Computed values

crystal, case, theory, remark, core-level Hf 4f7/2 binding-energy shift (relative to the substrate's own line) [eV], initial-state part of the Hf 4f7/2 shift (relative to the substrate's own line) [eV], final-state (screening) part of the Hf 4f7/2 shift (relative to the substrate's own line) [eV]
"fluorinated monoclinic HfO2(001), with 7.6 bridging F per nm²", "surface Hf atom (bonded to 4 O and 2 F, and to F of the adsorbate; 1.5 Å below the adsorbate-free surface's top heavy atom) beside reacted NF3 (split into NO (with O from the slab, with no bond to the surface) and 3 × F (on Hf)), coverage 0.95 per nm²", r²SCAN ΔSCF on r²SCAN+rVV10 geometries, "its lab check passed, but had no case like this; one of several forms of this termination; the surface is metastable, as it has a lower form; other products may be lower; less sure for a transition metal in a compound", 1.00, 0.71, 0.29